Simulation summary

We ran HSE06 on the neutral point defect $\mathrm{V_{Hf}}$ (next to 3 Se and 3 Te) in a sheet of PtHf$_{2}$Se$_{3}$Te$_{3}$ (cell size N$_{atoms}$ = 27) (remark: doubtful) and found that its electron work function is 5.81 eV.
When a (001)-oriented slab of AuNi (with a thickness of about 14 Å) is calculated with optB86b-vdW, the electron work function is 5.19 eV.